First-principles data

PBEsol on HSE06 geometries run on wurtzite AlN in P63mc, N monovacancy adjacent to substitutional Li on the Al site, charge -2, spin 1/2, about Cs symmetry, nucleus: Al with 4 N at 1.86 to 1.91 Å, 5.86 Å from the atom with the most spin, mean of 2 alike finished: e²qQ/h of ²⁷Al = -3.21 MHz, spin-up minus spin-down electron count in the atom's Voronoi cell = 0.009 electrons
PBEsol on HSE06 geometries run on alpha-Al2O3 in R-3c, C on Al's site next to La on Al's site, charge +2, spin 1/2, about C1 symmetry, nucleus: Al with 6 O at 1.80 to 1.98 Å, 1.85 Å from the atom with the most spin finished: e²qQ/h of ²⁷Al = -6.99 MHz, spin-up minus spin-down electron count in the atom's Voronoi cell = -0.003 electrons